Hf5ZnSb3 (P63/mcm)
functional: r2SCAN
shear modulus: 74 GPa
Young's modulus: 187 GPa

CoTiLiSi (No. 216)
functional: r2SCAN
shear modulus: 116 GPa
Young's modulus: 280 GPa

Y5Si2Te2 (No. 64)
functional: r2SCAN
shear modulus: 38 GPa
Young's modulus: 94 GPa

NiSiO3 (No. 15)
functional: r2SCAN+U
shear modulus: 61 GPa
Young's modulus: 157 GPa

Cu2GeO3 (No. 9)
functional: r2SCAN
shear modulus: 24 GPa
Young's modulus: 65 GPa

TaHfSe4 (No. 12)
functional: r2SCAN+rVV10
shear modulus: 28 GPa
Young's modulus: 69 GPa

CdSmCsTe3 (No. 63)
functional: r2SCAN+rVV10
shear modulus: 14 GPa
Young's modulus: 34 GPa

Rh7Nb3 (No. 12)
functional: r2SCAN+rVV10
shear modulus: 128 GPa
Young's modulus: 331 GPa

Nb6Mn3O11 (No. 164)
functional: r2SCAN
shear modulus: 76 GPa
Young's modulus: 201 GPa

Gadox (Gd2O2S)
functional: r2SCAN+rVV10
shear modulus: 67 GPa
Young's modulus: 171 GPa

MgHgSi2P4 (I-4)
functional: r2SCAN
shear modulus: 41.3 GPa
Young's modulus: 106 GPa

MoO8N2 (No. 14)
functional: r2SCAN+rVV10
shear modulus: 6 GPa
Young's modulus: 15 GPa

SnHg2SiP4 (No. 82)
functional: r2SCAN+rVV10
shear modulus: 37 GPa
Young's modulus: 96 GPa

Sc2GeSe (No. 141)
functional: r2SCAN
shear modulus: 55 GPa
Young's modulus: 134 GPa

Bi2BaO4 (No. 15)
functional: r2SCAN
shear modulus: 11 GPa
Young's modulus: 27 GPa

Mn6Si2B (P-62m)
functional: PBEsol
shear modulus: 116 GPa
Young's modulus: 289 GPa

Fe2ScSiC (No. 63)
functional: r2SCAN
shear modulus: 77 GPa
Young's modulus: 198 GPa

Pd4Gd3Si4 (No. 71)
functional: r2SCAN+rVV10
shear modulus: 70 GPa
Young's modulus: 177 GPa

Hf5Ge3 (No. 193)
functional: r2SCAN
shear modulus: 83 GPa
Young's modulus: 208 GPa

L12 SnPd3 (No. 221)
functional: LDA
shear modulus: 70 GPa
Young's modulus: 188 GPa

Cu2NiSc (No. 166)
functional: r2SCAN
shear modulus: 52 GPa
Young's modulus: 138 GPa

CdCuAgSiSe4 (No. 82)
functional: r2SCAN+rVV10
shear modulus: 19 GPa
Young's modulus: 51 GPa

Cs3PrSb2O6 (P-3m1)
functional: r2SCAN
shear modulus: 22 GPa
Young's modulus: 55 GPa

Ni4Ca3Ge4N3 (No. 139)
functional: r2SCAN
shear modulus: 56 GPa
Young's modulus: 145 GPa